First-principles data

compound & symmetry & system & method & result \\
\hline
Sr5SSe4 & I4/mmm & - & DFT (PBEsol) & theoretical band gap 2.0 eV \\
(100)-oriented CoRh₂Mo surface & I4/mmm & 7.5 Å film & r2SCAN meta-GGA & work function 4.7 eV \\
AlVF₅ & Immm & - & CHGNet 0.3.0 (machine-learned potential) & volume 13 Å³ per atom \\
Al₂GaIn₃P₆ & Pm & V_P× center (site 6 of 6), 24-atom cell, from the pure elements & PET-OMat-S (machine-learned potential) & defect formation energy 3.2 eV \\
Al₄GaP₄As & Cm & Al_P× center (site 2 of 4), 30-atom cell & r2SCAN meta-GGA & mean outward shift of the defect site's first shell of neighbours 0.167 Å; largest shift of a host atom 0.190 Å \\
FrNaH2 & P4/nmm & (100) surface, 9.0 Å film & r2SCAN meta-GGA & electron affinity 0.7 eV \\
(010)-oriented RhTiCoSe₄ surface & Cm & 8.7 Å film & MACE-MPA-0 (machine-learned potential) & surface energy 0.5 J/m² \\
NiCoZr₃Si₃ & Amm2 & Fe_Ni center, 1 in 6 & HSE06 hybrid DFT & density of states within about 0.4 eV of the Fermi level 0.438 states/eV per atom \\